{"formula": "VNbLi₂S₄", "sg": "P-6m2", "xc": "DFT-LDA", "remark": "doubtful: the result may have an error that comes from the set-up or the analysis", "me* [m_e]": 0.84}
{"formula": "GaHf₄O₈", "sg": "F-43m", "xc": "DFT (PBEsol)", "V/N [Å³/atom]": 14.8}